DFT results

[optB86b-vdW] Ni2GeSi(010) surface (Pmc2_1, orthorhombic), 16.9 Å thick film: electron work function = 4.54 eV
[PET-OMAD-S (machine-learned potential)] hexagonal WN(11-20) surface (P-6m2, hexagonal), 7.2 Å thick film: surface energy γ = 1.93 J/m2
[r2SCAN] pyrite-type GeO2(001) surface, 4.8 Å thick film: calculated direct gap E_g,dir = 1.554 eV [measured: bulk GeO2 (rutile, P42/mnm): band gap 4.68 eV]
[r2SCAN] ZrVP (Pnma), (100) surface, 13.1 Å film: DOS within ~0.2 eV of E_F = 0.576 states/eV per atom
[PBE] Mo3Ge2Si4 (C2/m, monoclinic) (remark: doubtful): DOS within ~0.2 eV of E_F = 0.110 states/eV per atom
[PET-OMat-S (machine-learned potential)] CuAu-ordered GaAlN2: mean atomic volume = 11.2 A^3/atom
[mBJ] GaAl5Sb5As (Pm): reciprocal of the direction-averaged inverse hole effective mass = 0.219 m_e
[PBE+D3(BJ)] WMo3S4Se4 (Cm, monoclinic), neutral vacant S site (Va_S) (site 3 of 4), 24-atom supercell: mean outward relaxation of the nearest neighbours around the defect = -0.031 Å, largest atomic shift in the host crystal = 0.057 Å
[PBE] Heusler VMn2Al(110) surface, 6.1 Å thick film (remark: doubtful): electron work function = 4.85 eV
[PBEsol] tungsten molybdenum nitride (WMo3N2) (Imm2, orthorhombic), (100)-oriented surface, 6.3 Å thick film: surface energy γ = 2.37 J/m2
[PBEsol] gallium telluride (GaTe), atomically thin sheet: lattice constant a = 4.056 Å, b lattice parameter = 7.012 Å, average nearest-neighbour interatomic distance = 2.544 Å, distance between the outermost atomic planes = 4.971 Å, average distance between Te and its 3 nearest neighbours = 2.663 Å
[PBEsol] zinc-blende AlSb(110) surface, 10.9 Å thick film: average nearest-neighbour interatomic distance = 2.658 Å, slab thickness d between the centres of the outermost atoms = 9.244 Å, minimum interatomic distance = 2.637 Å